{"formula": "gaseous SeCl3", "case": "name: selenium trichloride", "xc": "ωB97X-D3(BJ)", "shortest center-to-ligand Se-Cl distance [Å]": 2.121, "maximum Se–Cl distance (central atom to ligand) [Å]": 2.268, "Cl-Se-Cl bond angle (min.) [°]": 94, "widest Cl–Se–Cl angle [°]": 146}